Calculated properties

single-silanol-terminated (101) surface of α-cristobalite SiO2 with a hydroxyl density of 4.9 nm⁻², etch step (*O)3SiF + HBr(g) → (*O)2SiBrF + *OH (HBr breaking the Si-O back bond), periodic slab with a lateral area of 1.63 nm²; r2SCAN+rVV10 (remark: so low a frequency is only rough); lower bound on the transition state's imaginary frequency: 44 cm-1
otherwise H-passivated Si(110) surface, reaction SiF4(g) → SiF3* + F* (dissociative adsorption) at two bonded surface atoms (bare Si and bare Si), periodic cell with a 1.25 nm² cross section; r2SCAN+rVV10 (remark: so low a frequency is only rough); lower bound on the transition state's imaginary frequency: 132 cm-1